Calculations on Y3IrGa3Sn2 (P-62m, hexagonal) with r2SCAN yield a resistivity times mean free path along worst axis of 37.1 ×10⁻¹⁶ Ω m².
Calculations on Hf4CuC3 (P63/mmc) with r2SCAN yield a resistivity times mean free path along worst axis of 25.0 ×10⁻¹⁶ Ω m².
With r2SCAN, we obtain for ordered Hf1.5Zr0.5Pt (P4mm, tetragonal) a resistivity times mean free path along worst axis of 15.9 ×10⁻¹⁶ Ω m².
With r2SCAN, we obtain for YTi2Si4 (Immm) a resistivity times mean free path along worst axis of 27.2 ×10⁻¹⁶ Ω m².
Calculations on BaAg2Ga (R-3m, rhombohedral) with r2SCAN yield a resistivity times mean free path along worst axis of 77.7 ×10⁻¹⁶ Ω m².
With r2SCAN, we obtain for L10 PtZn (P4/mmm) a resistivity times mean free path along worst axis of 16.1 ×10⁻¹⁶ Ω m².
With r2SCAN, we obtain for Y2Rh5InSi2 (P4/mbm, tetragonal) a resistivity times mean free path along worst axis of 64.4 ×10⁻¹⁶ Ω m².
With r2SCAN, we obtain for La3Au3Si2 (Cmcm, orthorhombic) a resistivity times mean free path along worst axis of 54.4 ×10⁻¹⁶ Ω m².
With r2SCAN, we obtain for La6Rh2Sn (C2/m, monoclinic) a resistivity times mean free path along worst axis of 24.8 ×10⁻¹⁶ Ω m².
Calculations on TaMoIr6 (P4/mmm) with r2SCAN yield a resistivity times mean free path along worst axis of 11.4 ×10⁻¹⁶ Ω m².
Calculations on V2Al3 (P4/m, tetragonal) with r2SCAN yield a resistivity times mean free path along worst axis of 16.4 ×10⁻¹⁶ Ω m².
Calculations on AuZn2Ga (P2_1/m, monoclinic) with r2SCAN yield a resistivity times mean free path along worst axis of 13.6 ×10⁻¹⁶ Ω m².
With r2SCAN, we obtain for Fe3Rh4Sn (P4/mmm) a resistivity times mean free path along worst axis of 37.9 ×10⁻¹⁶ Ω m² and a spin polarisation of current of -26 %.
With r2SCAN, we obtain for Sc6As3SeS2 (C2/m) a resistivity times mean free path along worst axis of 17.9 ×10⁻¹⁶ Ω m².
Calculations on Nb2Fe3Sn (P6_3/mmc, hexagonal) with r2SCAN yield a resistivity times mean free path along worst axis of 32.1 ×10⁻¹⁶ Ω m².
Calculations on Zr3AuAl3 (Cmcm, orthorhombic) with r2SCAN yield a resistivity times mean free path along worst axis of 37.7 ×10⁻¹⁶ Ω m².